Computed values

Crystal & Case & Method & Remark & ν̃_harm [cm^-1] & Harmonic band position after H → D exchange [cm^-1] \\
\hline
(101)-oriented alpha-cristobalite SiO$_2$ with 4.9 Q3 Si-OH surface sites per nm² & band of the Hf-O stretch of OH bonded to Hf (one mode per cell) at the reacting site after the step Hf-O-H* + ZnEt2 → Hf-O-ZnEt* + C2H6 (earlier: HfCl4 binds at O-H and loses Cl as HCl, then H2O replaces the grafted group's Cl with OH, releasing HCl (three times)), 1.6 nm² cell & r²SCAN+rVV10 & such values missed their lab check in r2SCAN+rVV10; the product may have lower forms; less sure, as it couples to atoms that were held & 614 & 603 \\